Simulation summary

At the a collision-limit estimate on ωB97M(2)//PBE0-D3(BJ) level, the gas-phase reaction Co(SiH3)(CO)4 → Co(SiH3)(CO)3 + CO (remark: not checked against measurements) shows a maximum possible log10 k∞ at 200 °C, k∞ in s⁻¹ of -0.2, a maximum possible log10 k∞ at 300 °C, k∞ in s⁻¹ of 3.0 and a maximum possible log10 k∞ at 400 °C, k∞ in s⁻¹ of 5.3.
At the a collision-limit estimate on r2SCAN-D4//PBE0-D3(BJ) level, the gas-phase reaction WCl(OiPr)5 → WCl(OiPr)4 + OiPr (remark: not checked against measurements) shows a maximum possible log10 k∞ at 200 °C, k∞ in s⁻¹ of -15.6, a maximum possible log10 k∞ at 300 °C, k∞ in s⁻¹ of -9.2 and a maximum possible log10 k∞ at 400 °C, k∞ in s⁻¹ of -4.6.
At the a collision-limit estimate on ωB97M(2)//PBE0-D3(BJ) level, the gas-phase reaction Zr(NMe2)3(NiPr2) → Zr(NMe2)3 + NiPr2 (remark: not checked against measurements) shows a maximum possible log10 k∞ at 200 °C, k∞ in s⁻¹ of -21.1, a maximum possible log10 k∞ at 300 °C, k∞ in s⁻¹ of -13.8 and a maximum possible log10 k∞ at 400 °C, k∞ in s⁻¹ of -8.8.
According to a collision-limit estimate on PBE0-D3(BJ), the gas-phase reaction Ag(nacnac) → Ag + nacnac (nacnac: N,N'-dimethyl-2,4-pentanediiminato) (remark: not checked against measurements) has a maximum possible log10 k∞ at 200 °C, k∞ in s⁻¹ of -4.2, a maximum possible log10 k∞ at 300 °C, k∞ in s⁻¹ of -0.4 and a maximum possible log10 k∞ at 400 °C, k∞ in s⁻¹ of 2.3.
According to a collision-limit estimate on ωB97M-V//PBE0-D3(BJ), the gas-phase reaction Si(NMe2)3(NEt2) → Si(NMe2)3 + NEt2 (remark: not checked against measurements) has a maximum possible log10 k∞ at 200 °C, k∞ in s⁻¹ of -24.6, a maximum possible log10 k∞ at 300 °C, k∞ in s⁻¹ of -16.6 and a maximum possible log10 k∞ at 400 °C, k∞ in s⁻¹ of -11.0.
At the a collision-limit estimate on ωB97M(2)//PBE0-D3(BJ) level, the gas-phase reaction FeCpI(CO)2 → FeCp(CO)2 + I (remark: not checked against measurements; far from the other functionals) shows a maximum possible log10 k∞ at 200 °C, k∞ in s⁻¹ of -10.1, a maximum possible log10 k∞ at 300 °C, k∞ in s⁻¹ of -5.3 and a maximum possible log10 k∞ at 400 °C, k∞ in s⁻¹ of -2.0.
At the a collision-limit estimate on ωB97M(2)//PBE0-D3(BJ) level, the gas-phase reaction Sb(CF3)3 → Sb(CF3)2 + CF3 (remark: not checked against measurements) shows a maximum possible log10 k∞ at 200 °C, k∞ in s⁻¹ of -5.8, a maximum possible log10 k∞ at 300 °C, k∞ in s⁻¹ of -1.4 and a maximum possible log10 k∞ at 400 °C, k∞ in s⁻¹ of 1.8.
At the a collision-limit estimate on PBE0-D3(BJ) level, the gas-phase reaction TiCl3(NC4H8) → TiCl3 + NC4H8 (NC4H8: pyrrolidino) (remark: not checked against measurements) shows a maximum possible log10 k∞ at 200 °C, k∞ in s⁻¹ of -12.6, a maximum possible log10 k∞ at 300 °C, k∞ in s⁻¹ of -7.1 and a maximum possible log10 k∞ at 400 °C, k∞ in s⁻¹ of -3.2.
At the a collision-limit estimate on ωB97M(2)//PBE0-D3(BJ) level, the gas-phase reaction Zr(NMe2)3(acac) → Zr(NMe2)3 + acac (acac: acetylacetonato) (remark: not checked against measurements) shows a maximum possible log10 k∞ at 200 °C, k∞ in s⁻¹ of -35.3, a maximum possible log10 k∞ at 300 °C, k∞ in s⁻¹ of -25.5 and a maximum possible log10 k∞ at 400 °C, k∞ in s⁻¹ of -18.6.
At the a collision-limit estimate on PBE0-D3(BJ) level, the gas-phase reaction InBr3(thf) → InBr3 + THF (thf: tetrahydrofuran) (remark: not checked against measurements) shows a maximum possible log10 k∞ at 200 °C, k∞ in s⁻¹ of 7.5, a maximum possible log10 k∞ at 300 °C, k∞ in s⁻¹ of 9.4 and a maximum possible log10 k∞ at 400 °C, k∞ in s⁻¹ of 10.7.
According to a collision-limit estimate on CCSD(T)//PBE0-D3(BJ), the gas-phase reaction SiMe3(NC4H8) → SiMe3 + NC4H8 (NC4H8: pyrrolidino) (remark: not checked against measurements) has a maximum possible log10 k∞ at 200 °C, k∞ in s⁻¹ of -24.1, a maximum possible log10 k∞ at 300 °C, k∞ in s⁻¹ of -16.4 and a maximum possible log10 k∞ at 400 °C, k∞ in s⁻¹ of -11.0.
According to a collision-limit estimate on CCSD(T)//PBE0-D3(BJ), the gas-phase reaction BHEt2 → BEt2 + H (remark: not checked against measurements) has a maximum possible log10 k∞ at 200 °C, k∞ in s⁻¹ of -31.0, a maximum possible log10 k∞ at 300 °C, k∞ in s⁻¹ of -22.6 and a maximum possible log10 k∞ at 400 °C, k∞ in s⁻¹ of -16.7.
At the a collision-limit estimate on CCSD(T)//PBE0-D3(BJ) level, the gas-phase reaction VFCl3 → VCl3 + F (remark: not checked against measurements; the program warned about an electronic state) shows a maximum possible log10 k∞ at 200 °C, k∞ in s⁻¹ of -33.3, a maximum possible log10 k∞ at 300 °C, k∞ in s⁻¹ of -24.6 and a maximum possible log10 k∞ at 400 °C, k∞ in s⁻¹ of -18.4.
According to a collision-limit estimate on ωB97M(2)//PBE0-D3(BJ), the gas-phase reaction Ta(iPr)F4 → TaF4 + iPr (remark: not checked against measurements) has a maximum possible log10 k∞ at 200 °C, k∞ in s⁻¹ of -10.5, a maximum possible log10 k∞ at 300 °C, k∞ in s⁻¹ of -5.3 and a maximum possible log10 k∞ at 400 °C, k∞ in s⁻¹ of -1.7.
At the a collision-limit estimate on PBE0-D3(BJ) level, the gas-phase reaction BiCl2(NHMe) → BiCl2 + NHMe (remark: not checked against measurements) shows a maximum possible log10 k∞ at 200 °C, k∞ in s⁻¹ of -3.5, a maximum possible log10 k∞ at 300 °C, k∞ in s⁻¹ of 0.4 and a maximum possible log10 k∞ at 400 °C, k∞ in s⁻¹ of 3.1.
At the a collision-limit estimate on ωB97M-V//PBE0-D3(BJ) level, the gas-phase reaction SiH2(SMe2) → SiH2 + Me2S (remark: not checked against measurements) shows a maximum possible log10 k∞ at 200 °C, k∞ in s⁻¹ of 5.2, a maximum possible log10 k∞ at 300 °C, k∞ in s⁻¹ of 7.2 and a maximum possible log10 k∞ at 400 °C, k∞ in s⁻¹ of 8.6.
According to a collision-limit estimate on r2SCAN-D4//PBE0-D3(BJ), the gas-phase reaction Ir(thd)(chd) → Ir(chd) + thd (chd: 1,3-cyclohexadiene, thd: 2,2,6,6-tetramethyl-3,5-heptanedionato) (remark: not checked against measurements) has a maximum possible log10 k∞ at 200 °C, k∞ in s⁻¹ of -33.2, a maximum possible log10 k∞ at 300 °C, k∞ in s⁻¹ of -23.4 and a maximum possible log10 k∞ at 400 °C, k∞ in s⁻¹ of -16.6.
At the a collision-limit estimate on PBE0-D3(BJ) level, the gas-phase reaction Hf(NMe2)3(OSiH3) → Hf(NMe2)2(OSiH3) + NMe2 (remark: not checked against measurements) shows a maximum possible log10 k∞ at 200 °C, k∞ in s⁻¹ of -21.0, a maximum possible log10 k∞ at 300 °C, k∞ in s⁻¹ of -13.8 and a maximum possible log10 k∞ at 400 °C, k∞ in s⁻¹ of -8.7.
According to a collision-limit estimate on PBE0-D3(BJ), the gas-phase reaction Ni(hfac)2 → Ni(hfac) + hfac (hfac: hexafluoroacetylacetonato) (remark: not checked against measurements; a ground state's spin is unsure) has a maximum possible log10 k∞ at 200 °C, k∞ in s⁻¹ of -20.9, a maximum possible log10 k∞ at 300 °C, k∞ in s⁻¹ of -13.6 and a maximum possible log10 k∞ at 400 °C, k∞ in s⁻¹ of -8.5.
According to a collision-limit estimate on ωB97M(2)//PBE0-D3(BJ), the gas-phase reaction Cu(hfac)2(SMe2) → Cu(hfac)2 + Me2S (hfac: hexafluoroacetylacetonato) (remark: not checked against measurements) has a maximum possible log10 k∞ at 200 °C, k∞ in s⁻¹ of 11.7 and a maximum possible log10 k∞ at 300 °C, k∞ in s⁻¹ of 12.8.
At the a collision-limit estimate on PBE0-D3(BJ) level, the gas-phase reaction Pt(C2H4)(CO)3 → Pt(CO)3 + C2H4 (remark: not checked against measurements; at the collision or kT/h limit) shows a maximum possible log10 k∞ at 200 °C, k∞ in s⁻¹ of 13.0.
At the a collision-limit estimate on CCSD(T)//PBE0-D3(BJ) level, the gas-phase reaction PbCl4 → PbCl3 + Cl (remark: not checked against measurements) shows a maximum possible log10 k∞ at 200 °C, k∞ in s⁻¹ of -9.5, a maximum possible log10 k∞ at 300 °C, k∞ in s⁻¹ of -4.8 and a maximum possible log10 k∞ at 400 °C, k∞ in s⁻¹ of -1.5.
At the a collision-limit estimate on CCSD(T)//PBE0-D3(BJ) level, the gas-phase reaction In(CH2Ph)Cl2 → InCl2 + CH2Ph (remark: not checked against measurements) shows a maximum possible log10 k∞ at 200 °C, k∞ in s⁻¹ of -4.5, a maximum possible log10 k∞ at 300 °C, k∞ in s⁻¹ of -0.3 and a maximum possible log10 k∞ at 400 °C, k∞ in s⁻¹ of 2.7.
At the a collision-limit estimate on CCSD(T)//PBE0-D3(BJ) level, the gas-phase reaction GaCl2(Me-amd) → GaCl2 + Me-amd (Me-amd: N,N'-dimethylacetamidinato) (remark: not checked against measurements; the program warned about an electronic state) shows a maximum possible log10 k∞ at 200 °C, k∞ in s⁻¹ of -28.4, a maximum possible log10 k∞ at 300 °C, k∞ in s⁻¹ of -20.0 and a maximum possible log10 k∞ at 400 °C, k∞ in s⁻¹ of -14.1.
At the a collision-limit estimate on r2SCAN-D4//PBE0-D3(BJ) level, the gas-phase reaction BiMe2(NCO) → BiMe2 + NCO (remark: not checked against measurements) shows a maximum possible log10 k∞ at 200 °C, k∞ in s⁻¹ of -15.3, a maximum possible log10 k∞ at 300 °C, k∞ in s⁻¹ of -9.5 and a maximum possible log10 k∞ at 400 °C, k∞ in s⁻¹ of -5.4.
At the a collision-limit estimate on r2SCAN-D4//PBE0-D3(BJ) level, the gas-phase reaction SiCl3(StBu) → SiCl3 + StBu (remark: not checked against measurements) shows a maximum possible log10 k∞ at 200 °C, k∞ in s⁻¹ of -18.2, a maximum possible log10 k∞ at 300 °C, k∞ in s⁻¹ of -11.6 and a maximum possible log10 k∞ at 400 °C, k∞ in s⁻¹ of -6.9.
At the a collision-limit estimate on PBE0-D3(BJ) level, the gas-phase reaction InBr3(NCMe) → InBr3 + MeCN (NCMe: acetonitrile) (remark: not checked against measurements) shows a maximum possible log10 k∞ at 200 °C, k∞ in s⁻¹ of 8.5, a maximum possible log10 k∞ at 300 °C, k∞ in s⁻¹ of 10.0 and a maximum possible log10 k∞ at 400 °C, k∞ in s⁻¹ of 11.0.
According to a collision-limit estimate on ωB97M-V//PBE0-D3(BJ), the gas-phase reaction Sn(NH2)3(NMe2) → Sn(NH2)2(NMe2) + NH2 (remark: not checked against measurements) has a maximum possible log10 k∞ at 200 °C, k∞ in s⁻¹ of -14.6, a maximum possible log10 k∞ at 300 °C, k∞ in s⁻¹ of -8.8 and a maximum possible log10 k∞ at 400 °C, k∞ in s⁻¹ of -4.7.
According to a collision-limit estimate on ωB97M(2)//PBE0-D3(BJ), the gas-phase reaction SbPhCl2 → SbCl2 + Ph (remark: not checked against measurements) has a maximum possible log10 k∞ at 200 °C, k∞ in s⁻¹ of -13.3, a maximum possible log10 k∞ at 300 °C, k∞ in s⁻¹ of -7.7 and a maximum possible log10 k∞ at 400 °C, k∞ in s⁻¹ of -3.7.
At the a collision-limit estimate on ωB97M(2)//PBE0-D3(BJ) level, the gas-phase reaction GaCl2(acac) → GaCl(acac) + Cl (acac: acetylacetonato) (remark: not checked against measurements) shows a maximum possible log10 k∞ at 200 °C, k∞ in s⁻¹ of -31.0, a maximum possible log10 k∞ at 300 °C, k∞ in s⁻¹ of -22.6 and a maximum possible log10 k∞ at 400 °C, k∞ in s⁻¹ of -16.6.
According to a collision-limit estimate on ωB97M-V//PBE0-D3(BJ), the gas-phase reaction Ge(CH2Ph)Cl3 → GeCl3 + CH2Ph (remark: not checked against measurements) has a maximum possible log10 k∞ at 200 °C, k∞ in s⁻¹ of -10.7, a maximum possible log10 k∞ at 300 °C, k∞ in s⁻¹ of -5.3 and a maximum possible log10 k∞ at 400 °C, k∞ in s⁻¹ of -1.5.
According to a collision-limit estimate on ωB97M(2)//PBE0-D3(BJ), the gas-phase reaction Ru(acac)3 → Ru(acac)2 + acac (acac: acetylacetonato) (remark: not checked against measurements) has a maximum possible log10 k∞ at 200 °C, k∞ in s⁻¹ of -16.1, a maximum possible log10 k∞ at 300 °C, k∞ in s⁻¹ of -9.5 and a maximum possible log10 k∞ at 400 °C, k∞ in s⁻¹ of -4.8.